First-principles data

DFT (PBEsol) predicts that a Ru adatom on Rh(111) (remark: functionals disagree on its spin) has a shortest adatom–Rh bond length at the global-minimum site of 2.36 Å, an adatom height at the lowest-energy site, relative to the outermost atom of the clean surface of 1.72 Å, a net Bader charge at the lowest-energy adsorption site of 0.18 e, an adatom local spin magnetic moment, magnitude, by Hirshfeld analysis at the energetically most favorable site of 1.20 Bohr magnetons and a hcp-hollow energy minus fcc-hollow energy of -0.106 eV.